Compound  Symmetry  Case  Method  Remark  Result
RuAl  Pm3̄m  Ta substituting for Al at the (112) antiphase boundary, shift vector 1/2[111̄], laterally offset from the ideal fault structure  r2SCAN  not checked against measurements; may be too low, as whole planes slid  E_seg at the site nearest the fault plane, negative for binding 0.502 eV; minimum segregation energy among sites near the fault, negative if attractive 0.261 eV
Cu  Fm3̄m  Cu-site Ag at the energy barrier top for 1/2[11̄0] shear on (110)  RPBE on r²SCAN geometries  not checked against measurements  E_seg at the site nearest the fault plane, negative for binding -0.042 eV